Calculated properties

Formula & Case & Theory & Remark & Result \\
\hline
(0001) face of ruthenium with 25% of its hcp hollows filled by oxygen in a 2×2 superstructure & surface O atom (bonded to Ru, and to Si of the adsorbate; 0.9 Å above the adsorbate-free surface's top heavy atom) beside reacted SiH3 (split into SiH2 (on O and Ru) and H (on Ru)), coverage 0.99 per nm² & r²SCAN ΔSCF on r²SCAN+rVV10 geometries & its lab check passed, but had no case like this; other products may be lower & O 1s core-level binding energy relative to E$_{F}$ (calibrated against one experimental peak) 529.01 eV \\
excess Sn atom in non-crystalline TaN & relaxed from the largest voids, mean over sites & PBEsol on r²SCAN geometries & not checked against measurements; a learned potential made the glass; the glass settled further at some sites & heat of solution relative to bulk Sn 1.66 eV \\